Co2Si-type GeNi2 / DFT (PBE) / largest Ni–ligand distance in the first coordination shell: 2.806 Å
orthorhombic MgPd3 (Cmmm, #65), uniaxial [001] strain of -3.6% / DFT (PBE) / average volume per atom: 15 Å³/atom